Simulation summary

CoIrSb₂Te₂ (space group No. 4) by LDA+U => energy of mixing from IrSbTe and CoSbTe in the P213 structure 10.89 meV/atom